1. Cd6 S2 Se1 Te3 (space group #8), ε_biax = -2% in the (001) plane: PET-MAD-S 1.6 (machine-learned potential) V/N 30.1 Å³/atom
2. Na1 Nb1 O3 (space group #38), under uniaxial strain of -3% in the [010] direction, other dimensions fixed: PBE E_strained − E_unstrained 8.934 meV per atom, tension-positive uniaxial stress -7.822 GPa
3. ErScAuGa (space group F-43m): r²SCAN calculated energy band gap 0.00 eV
4. Mo1 Si4 Ti1 (space group #13): LDA (remark: doubtful: it includes the strain energy of another functional's geometry) ΔE_f -0.59 eV per atom
5. Co1 Fe2 Pd5 (space group #123), ε_biax = +1.5% in the (100) plane: SCAN mean density of states in a window of roughly ±0.2 eV centred on E_F 0.454 states/eV per atom, spin polarization near E_F -47.09 %, largest on-site spin moment 3.408 μB
6. Al2 Cu1 Ni1 (space group #123): PET-OMat-S (machine-learned potential) V/N 12.6 Å³/atom
7. Mo2 Nb1 Re1 S8 (space group #187), ε_biax = -1.5% in the (0001) plane, all other strains zero: PBE+D3(BJ) average nearest-neighbour interatomic distance 2.405 Å, d_min(Re–first shell) 2.389 Å, largest Re–ligand distance in the first coordination shell 2.389 Å
8. Mn1 S2 Zn1 (space group #164): PBEsol (remark: not the ground state) magnetic moment 1.21 μB/atom
9. In1 Te1, 2D form: LDA ionization potential (IP) 5.62 eV
10. Br2 Mn1 (space group #164), lattice parameters set to CoBr2 values: vdW-DF2 magnetic moment 1.67 μB/atom
11. Hf1 S1 Se1 (space group #156): optB88-vdW bulk modulus B 40 GPa
12. GeSc2Se2Te2 (space group I-4m2), +1.5% uniaxial strain along [100]: PET-OMAD-S (machine-learned potential) V/N 25.9 Å³/atom
13. Ag2 S4 Sn1 Zn1 (space group #82): r²SCAN lattice parameter a 5.818 Å, length of lattice vector c 10.86 Å, mass density 4.770 g/cm3, average nearest-neighbour interatomic distance 2.402 Å, shortest Sn–X distance (X any atom) 2.420 Å; vs expt.: a = 5.814 Å (tetragonal), density 4.822 g/cm³ (pirquitasite, calculated from X-ray cell, X-ray diffraction)
14. Sc2Mn3Si (space group P63/mmc): PBE magnetic moment 0.00 μB/atom
15. Mg4 Se1 Te3 (space group #115): r²SCAN calculated E_g (direct) 2.784 eV
16. Al4 Cu1 Pt1 (space group #123): revTPSS mean density of states in a window of roughly ±0.2 eV centred on E_F 0.357 states/eV per atom